Computed values

formula; symmetry; method; result
Na₂S₃Sn; No. 12; r2SCAN+rVV10; atomic volume 20.9 Å^3/atom
Pb2TeSe; R-3m; LDA, of the electrons alone; "refraction index 5.399; double refraction 0.054"
BrI₂Rh; No. 12; G₀W₀@r2SCAN (with r2SCAN's spin-orbit coupling added); "computed min. direct gap (G0W0, incl. SOC) 2.08 eV; computed minimum direct gap minus fundamental gap from G0W0 with spin-orbit coupling 0.12 eV"
CaK₂SnTe₄; No. 121; HSE06; "computed direct band gap 1.75 eV; computed band gap with SOC 1.64 eV"
S₂SnTi; No. 166; phonons alone in PBEsol, at 300 K; electron mean free path λ (300 K) 4.6 nm
AcAsS; No. 11; r2SCAN+D4; magnetic moment 0.00 Bohr magnetons per atom
AgCu₂S₂; No. 113; r2SCAN; "spectral width of the transparent region above the lowest plasmon frequency 0.00 eV; energy width of the hyperbolic regime 0.00 eV; chroma √(a*² + b*²) 11; CIELAB L* 46; CIELAB a* -2; CIELAB b* -11"
BrLaSe; No. 14; r2SCAN+rVV10; "four-phonon (4ph) share of scattering among the phonons responsible for heat transport at 300 K from the Peierls–Boltzmann equation in r2SCAN 14 %; maximum directional lattice thermal conductivity at 300 K from the Boltzmann transport equation with r2SCAN 1.51 W m-1 K-1"
BaZn2; Imma; r2SCAN+rVV10; "theoretical density 5.92 g/cc; E_compound − E_competing phases 21 meV atom⁻¹; cohesive energy of the solid 2.07 eV atom⁻¹; total density of states (TDOS) at EF 0.54 per eV per atom"
GeSb (germanium antimonide); No. 164; r2SCAN+rVV10, for the best-conducting or the mean polarisation; first plasmon energy Ep (best-conducting or mean polarisation) 5.32 eV
BiF₄Tl; No. 166; r2SCAN+rVV10; magnetic moment 0.00 Bohr magnetons per atom
ScTaP2; P63/mmc; r2SCAN; "theoretical density 7.01 g/cc; E_compound − E_competing phases 145 meV atom⁻¹; cohesive energy of the solid 5.90 eV atom⁻¹; total density of states (TDOS) at EF 0.11 per eV per atom"
CaH₆IrK; No. 216; r2SCAN; εs 9.4
Au₂La; No. 139; PBEsol; resistivity of a square wire of width 8 nm at 300 K 28.0 μΩ·cm
La₂MgO₁₀Si₃; No. 2; r2SCAN, of the electrons alone, at long wavelengths; "refraction index 1.852; double refraction 0.080"
KC₂N₃ (potassium dicyanamide); No. 11; HSE06+D3; enthalpy of formation -0.24 eV atom⁻¹